Computed values

| Formula | Space group | System | Functional | HSE06 antimony donor ionization energy [eV] | HSE06 acceptor ionisation energy of the defect, measured from the top of the valence band [eV] | Deepest defect level from the nearest band edge (HSE06) [eV] |
|---|---|---|---|---|---|---|
| Al2As4CdSi | I-4 | Sb_{Si} center | the study of a defect in HSE06 (with r2SCAN+rVV10's lattice and size correction) | 0.43 | 1.57 | 0.43 |